- Ge2LiN3 in Imm2, orthorhombic: r2SCAN+rVV10 with independent particles and HSE06's gap ion-clamped dielectric constant within the independent-particle approximation (IPA) 4.61, V_d 30.0, polarization-dependent absorption edge shift 1.02 eV, α(589 nm) 0.00 per μm
- Li2CuAs in P63/mmc: r²SCAN room-temperature resistivity 38.3 μΩ-cm
- BeP2Zr in P3m1, trigonal: r²SCAN ρ 3.88 g/cm3, energy relative to competing phases 148 meV/atom, energy of cohesion 4.87 eV/atom, N(E_F) 0.13 per eV per atom
- La2PbS4 in Cc, monoclinic: r2SCAN+rVV10 lowest optical phonon frequency ω_opt(Γ) 36 cm-1, top of the phonon spectrum at Γ with the LO–TO correction applied 290 cm-1